## amorphous hydrogenated silicon carbonitride (a-SiCN:H) containing 39 at.% hydrogen (Si36N22C28H54 model), reaction Si-C + NH3 → Si-NH2 + H-C of one molecule with one Si-C bond, at one 1.92 Å bond picked for a low transition state, with the attacked Si bonded to 2 N and 2 C, and the leaving C to 1 H and 3 Si at angles of 93°, 102° and 146° to the bond
r²SCAN+rVV10 results
remark: not checked against measurements; the glass is a bond-switching model
relative energy ΔE of the reactant complex (free gas + empty glass = 0): -0.45 eV

## hydrogen-free silicon oxycarbide glass with 9 atomic percent carbon (simulated as Si42C10O64), reaction Si-C + H2O → Si-OH + H-C of one molecule with one Si-C bond, at one 1.94 Å bond picked for a low transition state, with the attacked Si bonded to 3 O and 1 C, and the leaving C to 4 Si at angles of 106°, 110° and 114° to the bond
PBE0-D3(BJ) on r²SCAN+rVV10 geometries results
remark: not checked against measurements; the glass is a bond-switching model
relative energy ΔE of the reactant complex (free gas + empty glass = 0): -0.50 eV

## glassy SrTiO3, reaction Sr-O + H2O → Sr-OH + H-O of one molecule with one Sr-O bond, at one 2.59 Å bond picked as typical, with the attacked Sr bonded to 7 O, and the leaving O to 1 Ti and 3 Sr at angles of 106°, 110° and 118° to the bond
rev-vdW-DF2 on r²SCAN+rVV10 geometries results
remark: not checked against measurements; a learned potential made the glass; other bonds change too; the search is unsure in glasses with a metal
relative energy ΔE of the reactant complex (free gas + empty glass = 0): -0.07 eV

## Si30C10O55H30 supercell representing OSG (SiCOH) with 1 terminal methyl per 3 Si, reaction Si-CH3 + H2 → Si-H + CH4 of one molecule with one Si-CH3 bond, at one 1.84 Å bond picked for a low transition state, with the attacked Si bonded to 3 O and 1 C, and the leaving C to 3 H and 1 Si at angles of 109°, 110° and 115° to the bond
r²SCAN on r²SCAN+rVV10 geometries results
remark: not checked against measurements; the glass is a bond-switching model
relative energy ΔE of the reactant complex (free gas + empty glass = 0): 0.00 eV

## borosilicate glass with an atomic ratio B:Si = 4:15 (modeled as Si30B8O72), reaction Si-O + HF → Si-F + H-O of one molecule with one Si-O bond, at one 1.61 Å bond picked as typical, with the attacked Si bonded to 4 O, and the leaving O to 2 Si at an angle of 148° to the bond
rev-vdW-DF2 on r²SCAN+rVV10 geometries results
remark: not checked against measurements; the glass is a bond-switching model
relative energy ΔE of the reactant complex (free gas + empty glass = 0): -0.39 eV

## amorphous SiO2 with one OH group to six Si (modelled as Si36O75H6), reaction Si-OH + NH3 → Si-NH2 + H2O of one molecule with one Si-OH bond, at one 1.62 Å bond picked for a low product, with the attacked Si bonded to 4 O, and the leaving O to 1 H and 1 Si at an angle of 114° to the bond
r²SCAN on r²SCAN+rVV10 geometries results
remark: not checked against measurements; the glass is a bond-switching model; other bonds change too
relative energy ΔE of the reactant complex (free gas + empty glass = 0): -0.32 eV

## glassy Si2N2O, reaction Si-O + H2 → Si-H + H-O of one molecule with one Si-O bond, at one 1.68 Å bond picked for a low product, with the attacked Si bonded to 3 O and 1 N, and the leaving O to 2 Si at an angle of 89° to the bond
r²SCAN+rVV10 results
remark: not checked against measurements; a learned potential made the glass
relative energy ΔE of the reactant complex (free gas + empty glass = 0): 0.31 eV

## amorphous hydrogenated silicon carbonitride (a-SiCN:H) containing 21 at.% hydrogen (Si46N32C26H28 model), reaction Si-N + H2O → Si-OH + H-N of one molecule with one Si-N bond, at one 1.79 Å bond picked for a low transition state and for a low product, with the attacked Si bonded to 1 H and 3 N, and the leaving N to 3 Si at angles of 89° and 120° to the bond
rev-vdW-DF2 on r²SCAN+rVV10 geometries results
remark: not checked against measurements; the glass is a bond-switching model; this glass's gap and easiest reactions may be those of defects
relative energy ΔE of the reactant complex (free gas + empty glass = 0): -0.65 eV